DFT results

crystal  space group  case  functional  remark  ΔE$_{f}$ [eV]
tetragonal ordered Ge$_{0.5}$Si$_{0.5}$O$_{2}$  P$\bar{4}$2$_{1}$m, #113  neutral point defect V$_\text{Ge}$, vs. pure elements, 24 atoms/cell  LDA  doubtful: it includes the strain energy of another functional's geometry  10.96